Calculations on a C atom (in C5H8O2; bonded to 3 H and C; one of 2 alike) of reacted acetylacetone (enol) (turned into C6H11O2 (with CH3 from the slab, on Si)) on amorphous SiO2 bearing 4.1 silicon-bound CH3 groups per square nanometer (0.69 nm⁻² coverage) with HSE06 ΔSCF on r²SCAN+rVV10 geometries (remark: not checked against measurements; one small patch, and a learned potential made the glass; other products may be lower) yield a C 1s CLS (zero at C attached to 3 H and C in gas-phase acacH, with a heavy-atom bond length of 1.50 Å) of -1.09 eV.